| Formula | Case | Method | Lattice constant a [Å] | Lattice constant c [Å] | Density [g/cm³] | Mean distance to the nearest neighbour [Å] | Mean distance from the Ca site to its 8 nearest neighbours [Å] | measured |
|---|---|---|---|---|---|---|---|---|
| scheelite-type CaWO4 | P = 6 GPa | DFT-r2SCAN | 5.151 | 11.05 | 6.524 | 1.884 | 2.391 | CaWO4 (scheelite, I41/a) at ambient pressure: a = 5.24, c = 11.38 Å, density 6.1 g/cm³ (specific gravity) |